Computed values

## alpha-quartz GeO2 (space group P3221), (0001) surface, 9.4 Å film
DFT-LDA results
E_surf: 1.15 J m-2